Simulation summary

* Mo5Mn in P4/mmm: r²SCAN average volume per atom 15.2 Å³ per atom
* Sb<sub>2</sub>TeSe<sub>2</sub> in R3m: phonons at Γ and the response to a field (r²SCAN+rVV10) static relative permittivity supplied to AMSET 127.0, effective energy of the polar optical phonons 20 meV
* BABF in P-62c: an optimally tuned hybrid (PBE-based) tuned SR EXX fraction 36.5 %, WF spread Ω for the orbital used to tune the hybrid 1.09 Å²
* Zn<sub>4</sub>V<sub>2</sub>O<sub>9</sub> in P2<sub>1</sub>: r²SCAN ε<sub>∞</sub> (r2SCAN) 4.27